Formula; Space group; System; Theory; Result
Li4SbVO6; No. 5; -; PBE; magnetization M 0.17 μB per atom
Heusler LiNi2Sn; -; (1 1 0) slab, 4.2 Å film; PET-OMat-S (machine-learned potential); surface formation energy 0.91 J/m^2
InGaAl4N6; No. 146; -; PET-OMAD-S+D3(BJ) (machine-learned potential); "elastic constant C44 83.77 GPa; highest Gamma-point phonon wavenumber of the calculated cell 730.1 cm-1; mixing enthalpy with respect to R3 GaAl2N3 and R3 InAl2N3 -2.787 meV per atom"
sinoite (Si2N2O); -; point defect Ge_N, 1 in 16; PBE; "total spin magnetic moment of the cell 1 μB; largest local spin magnetic moment μ_spin 0.199 μB"
Hf2ZrS2Se4; No. 8; two-dimensional crystal, 1 layer; PBE+D3(BJ); conduction band minimum below the vacuum level 5.10 eV
TiHfCN; No. 160; point defect O_N, 25% O; PBEsol; electronic DOS in a window of about ±0.4 eV centered on the Fermi energy 0.307 states/eV per atom
cubic SrTiO3; No. 221; point defect N_O, 4.17% N; PBEsol; "total spin magnetic moment of the cell 1 μB; largest local spin magnetic moment μ_spin 0.442 μB"
Hf3As2S3; P-62m; -; r2SCAN+SOC; electronic DOS in a window of about ±0.4 eV centered on the Fermi energy 0.127 states/eV per atom